Computed values

Formula  Symmetry  Case  Method  Remark  Result
corundum-type V₂O₃  #167  Cl-for-O substitution (Cl_O), 1 out of 24  HSE06  doubtful: the result may owe much to the strain of another method's geometry  density of states within about 0.4 eV of the Fermi level 0.054 states/eV per atom
AlVO4  Cmcm  -  HSE06  -  calculated band gap 4.83 eV
monoclinic InGa₆P₄As₃  #8  -  r2SCAN+D3(BJ)  -  calculated widest gap near the Fermi level 1.302 eV; calculated gap between filled and empty levels 1.302 eV
FrSnAs  P63mc  (10-10) surface, 14.6 Å film  r2SCAN  -  mean distance to the nearest neighbour 3.013 Å; distance between the film's outermost nuclei 14.64 Å; shortest distance between two atoms 2.661 Å
trigonal ScGa₂Al₃N₆  #156  neutral Ga-on-Al antisite defect (Ga_Al) (site 1 of 3), simulation box of 36 atoms  r2SCAN  -  mean outward shift of the defect site's first shell of neighbours 0.051 Å; largest shift of a host atom 0.053 Å
monoclinic Mg₂Cd₃SSe₄  #8  -  PBEsol  -  median energy of the optical transitions 5.240 eV
tetragonal ZrNbGa  #139  Al-for-Ga substitution (Al_Ga), 1 out of 10  BEEF-vdW  doubtful: it includes the strain energy of another functional's geometry  substitution energy 0.37 eV
tetragonal Sc₄SiTe₃  #139  (100)-oriented surface, t_film = 5.7 Å  GAM  doubtful: it includes the strain energy of another functional's geometry  surface energy 0.18 J/m²
orthorhombic MoNiP  #62  vanadium-for-Mo substitution, 1 out of 8  PBEsol  -  lattice constant a 5.751 Å; lattice constant b 3.593 Å; lattice constant c 6.921 Å; mean distance from the doped site to its 15 nearest neighbours 2.734 Å; change in volume per atom -0.679 %
PtAgBi2  P-3m1  (10-10) surface, 11.5 Å film  optB88-vdW  doubtful: it includes the strain energy of another functional's geometry  surface energy 0.69 J/m²
tetragonal InGaAl₂P₄  #82  neutral P self-interstitial (Pᵢ), relative to the pure elements, supercell of 32 atoms  PET-OMat-S (machine-learned potential)  -  formation energy 3.09 eV
monoclinic Mn₂PtNi₃  #10  -  r2SCAN  -  volume 12.5 Å³ per atom
orthorhombic MgHgZn₆S₄Se₄  #42  -  LDA  doubtful: it includes the strain energy of another functional's geometry  formation energy -0.77 eV per atom
rhombohedral InAlTe₃  #160  -  optB88-vdW  -  density of states within about 0.2 eV of the Fermi level 0.297 states/eV per atom
triclinic Ti₃Se  #1  S-for-Se substitution (S_Se), 1 out of 8  r2SCAN+D3(BJ)-ATM  -  density of states within about 0.4 eV of the Fermi level 0.770 states/eV per atom
B20 PtAl  -  Ru-for-Pt substitution (Ru_Pt), 1 out of 16  AM05  -  density of states within about 0.4 eV of the Fermi level 0.331 states/eV per atom